We ran GFN1-xTB (tight binding) on NbW3S6Se2 (space group P3m1) and found that its density of states within about 0.4 eV of the Fermi level is 0.289 states/eV per atom.

When VTaNbC3 (space group C2/m, no. 12) (C2/m chemical order, 56% hetero-pairs) is calculated with r2SCAN+rVV10, the density of states within about 0.4 eV of the Fermi level is 0.419 states/eV per atom.

When Si2CGe (space group Cm, no. 8) (under biaxial strain of -1% in the (001) plane) is calculated with PBEsol, the density of states within about 0.4 eV of the Fermi level is 0.145 states/eV per atom, the energy relative to the unstrained cell is 2.382 meV/atom and the mean in-plane stress, positive in tension is -2.295 GPa.

When Ta2NbN3 (space group P-62m, no. 189) (under biaxial strain of -1% in the (0001) plane) is calculated with AM05, the density of states within about 0.4 eV of the Fermi level is 0.075 states/eV per atom.

When AuAg9In2 (space group Cmmm, no. 65) is calculated with PBE, the density of states within about 0.4 eV of the Fermi level is 0.297 states/eV per atom.

We ran r2SCAN+rVV10 on Ag2Nb3S6Te (space group Amm2, no. 38) and found that its density of states within about 0.4 eV of the Fermi level is 0.364 states/eV per atom.

We ran PBEsol on Au3InSn4 (space group P-3m1) (-2.25% biaxial strain in the (11-20) plane, other dimensions held) and found that its density of states within about 0.4 eV of the Fermi level is 0.405 states/eV per atom, its energy relative to the unstrained cell is 11.60 meV/atom and its mean in-plane stress, positive in tension is -3.630 GPa.

When TiNi15Al4 (space group P4/mmm, no. 123) (under biaxial strain of +1.5% in the (110) plane) is calculated with PBEsol (remark: doubtful), the density of states within about 0.4 eV of the Fermi level is 0.808 states/eV per atom.